Calculated properties

| Formula | System | Method | Remark | Binding energy E_b for neutral pair from neutral constituents (energy released on pairing) [eV] |
|---|---|---|---|---|
| monoclinic HfO₂ | Zr-for-Hf substitution next to a missing Hf atom | DFT-HSE06 | the host may rearrange around Zr_Hf–v_Hf(0); the host may rearrange around v_Hf(0) | 0.04 |